We ran ωB97M-V//ωB97X-D3(BJ) on the reaction CFBr2I(g) + e⁻ → CFBrI⁺(g) + Br(g) + 2e⁻ and found that its thermochemical threshold at 0 K is 10.23 eV.

When an ordered monolayer of the carboxylic acid C9H18O2 (R-COOH → RCOO* + ½ H2, R = octyl) on pristine Co(0001) (5.44 molecules/nm², 2 per cell) is calculated with BEEF-vdW on rev-vdW-DF2 geometries (remark: not checked against measurements; uncertain by about 0.2 μB), the change in spin moment of the ferromagnetic slab upon adsorption is 0.0 μB per molecule.

When a C atom (in C5H11O2; bonded to H, 2 O and C) of reacted tBuCOOH (turned into C5H11O2 (with H from the slab, on Si)) on Si0.5Ge0.5(100)-2×1 with 1 ML of H (one on every dimer atom) (areal coverage of 0.82 per square nanometer) is calculated with PBEsol ΔSCF on r2SCAN+rVV10 geometries (remark: one random arrangement of the alloy; other products may be lower), the C 1s core-electron binding energy (CEBE) from the adsorbate-free substrate's vacuum level on a scale anchored to one measured line is 292.26 eV.

When the cleavage of the Ga–P bond by HF in water for the GaCl2(H2O)-PH2 cluster model of GaP (3 additional explicit waters, etchant concentration 1 mol/L, via initial coordination of the entering group to the metal) is calculated with r2SCAN-D4/SMD//B3LYP-D4 (remark: this method missed its lab check; includes the metal's uptake of water; the metal may hold too few waters), the Gibbs energy change ΔG for forming the prereaction complex from the separated reactants at 25 °C is 1.7 kJ/mol, the Gibbs free energy difference ΔG at 25 °C of transition state 1 (Ga-F formation accompanied by H transfer) with respect to the sum of the isolated reactants is 18.7 kJ/mol, the ΔG of the first intermediate (bond unbroken, new non-aqua ligand on the metal) vs. separated reactants at 25 °C is -5.0 kJ/mol, the Gibbs energy ΔG of transition state 2 (transfer of hydrogen) relative to the infinitely separated reactants at 25 °C is 25.0 kJ/mol, the Gibbs energy of the 2nd intermediate with respect to the infinitely separated reactants at 25 °C (bond retained, new group other than water coordinated to the metal) is -11.1 kJ/mol and the relative Gibbs energy of the post-reaction complex (25 °C, separated reactants as zero) is -22.4 kJ/mol.

When cyclo[CCCHCHCH] adsorbed on Al-terminated RuAl(100) precovered with 5.6 Cl per nm² (1.07 nm² cell) is calculated with RPBE//rev-vdW-DF2 (remark: the same calculation in rev-vdW-DF2 missed its lab check on clean surfaces; the layer rearranges into a higher form than its reference, and a lower one may exist; the search may have missed a lower arrangement of the layer), the formation energy w.r.t. CH4(g) + H2(g) is 7.82 eV and the change in adsorption energy relative to the clean surface (positive = weaker binding) is 0.98 eV.

When the gas-phase reaction Pt(CH3)2(cod) → Pt(cyclo[CH2CH2CHCHCH2CHCHCH])(CH3) + CH4 (cod: 1,5-cyclooctadiene) is calculated with PBE0-D3(BJ) (remark: not checked against measurements), the reaction enthalpy at 298 K is 105.7 kJ/mol and the Δ_rS(298 K, 1 bar) is 160 J/(mol K).

We ran LAK on r2SCAN geometries on an O atom (bonded to 4 In at 2.16 to 2.27 Å) in a-InGaZnO (In:Ga:Zn = 10:1:1) (pristine, quenched model 1) (remark: such values missed their lab check; a learned potential made the glass; the sign means little, as η is near 1) and found that its ¹⁷O C_Q is -2.55 MHz.

When gaseous CoCl2⁺ (quintet, cation of: cobalt dichloride) is calculated with B2GP-PLYP-D3(BJ)//ωB97X-D3(BJ) (remark: the triplet is spin-contaminated, so the true gap may differ much), the electronic energy of the triplet state with respect to the quintet state is 0.76 eV.

When a H interstitial defect neighboring a substitutional C impurity (H_i–C_Ge) in diamond-cubic Ge (at the measured lattice, charge -1, atom: Ge with 3 Ge at 2.47 Å and 1 C at 3.17 Å, 2.1 Å from the defect) is calculated with r2SCAN ΔSCF (remark: such values missed their lab check; one k-point can split like atoms by about 0.3 eV), the Ge 2p core-level shift relative to the perfect crystal is -1.01 eV, the initial-state contribution to the Ge 2p core-level shift relative to the perfect crystal is -1.02 eV and the final-state term of the Ge 2p CLS (referenced to the defect-free bulk) is 0.01 eV.

We ran r2SCAN+rVV10 on the reaction GeCl4 → GeCl3* + Cl* on Si(100) (2×1) reconstructed surface with every dimer atom capped by one H (1.18 nm² surface unit cell) (remark: not checked against measurements) and found that its reaction energy from the separated reactants to the adsorbed products is -0.84 eV.

We ran rev-vdW-DF2 on Mo(NH)(OH)Cl2* dissociation to Mo(NH)(OH)Cl* and Cl* on the Mo/N termination of β-Mo2N(001) (remark: this method puts whole depositions too far uphill; the program warned about an electronic state) and found that its ΔE_rxn (species adsorbed separately) is 0.22 eV.

We ran PBEsol on a single Mn adatom on monolayer h-BN (unreacted with the surface) (remark: the same calculation in r2SCAN+rVV10 missed its lab check) and found that its energy released on adsorbing a free atom from vacuum (positive if exothermic) is 0.08 eV.

We ran r2SCAN+rVV10 on rutile TiO2 with 1 Sr for Ti and 2 F for O in 8 formula units (lowest arrangement found, stress-free, space group Imm2, the ideal rutile cell's axes a ≤ b) (remark: not checked against measurements; undoped rutile TiO2 comes out much too soft; includes local shifts around the defects) and found that its polar displacement parallel to a averaged over titanium sites is 0.011 Å, its average polar shift of Ti in the b direction is 0.011 Å, its mean Ti polar displacement along the c axis is 0.000 Å and its ionic polarisation (point-charge model, formal valences) is 4.9 μC cm⁻².

When an isolated pair of neutral Se and Zr atoms (lowest electronic state found) is calculated with scalar-relativistic r2SCAN, the HOMO level at 2.2 Å separation is -4.27 eV.

When thermal ALD of NiSi2 on Si-terminated NiSi2(111) from NiCp(NO), then SiH3Cl (doses: 10 Pa for 2 s then 100 Pa for 10 s, with 5 s purges) is calculated with a mean-field microkinetic model on r2SCAN+rVV10//rev-vdW-DF2 (worse than guessing on published processes) (remark: this model missed its lab check; growth from the precursor alone may be false; the model has no sink for the precursor's carbon, so any that stays limits growth; some by-products' volatility is assumed; saturation is unsure, as dense layers rebuild the surface; no growth of NiSi2, with solid SiO2 favoured; that may be false, as this functional puts deposition too far uphill; not yet steady), the net growth per cycle of nickel at a deposition temperature of 300 °C is 0.065 atoms/nm² and the net growth per cycle of silicon at a deposition temperature of 300 °C is 0.24 atoms/nm².

We ran r²SCAN on a Ga atom (bonded to 4 O; 2.86 Å from the defect) at interstitial H (charge -1; as a hydroxyl; nearest metals Ga at 2.4 Å, Zn at 2.7 Å, Ga at 2.9 Å, In at 3.1 Å and In at 3.2 Å) in a-InGaZnO (In:Ga:Zn = 1:3:2) (remark: not checked against measurements; a learned potential made the glass; metals trap two of the electrons, and in HSE06 such forms are almost never as stable as charge +1; includes a lasting rearrangement of the glass; without the cell's charged background, about 0.2 eV higher per unit of positive charge; with the core hole its sign may differ) and found that its initial-state Ga 1s core-level binding energy shift relative to the Ga average in the defect-free film is 0.00 eV and its initial-state chemical shift of the Ga 1s XPS binding energy from the same atom's defect-free value is -0.01 eV.